Computed values

| formula | symmetry | theory | remark | result |
|---|---|---|---|---|
| MnNiS₂ | R3m | r2SCAN+rVV10 | - | mass per unit volume 4.35 g/cm³; cohesion energy 4.33 eV/atom |
| LiNa₂BN₂ | P4₂/mnm | GGA-PBE | - | mass per unit volume 1.94 g/cm³; energy above the convex hull of competing phases 72 meV atom⁻¹; cohesion energy 3.97 eV/atom |
| CsErO₃H₂ | Cmc2₁ | HSE | 4f levels left out | calculated E_g 5.18 eV |
| Ru₃ZrC | Pm-3m | r²SCAN | - | net spin moment 0.00 μB/atom |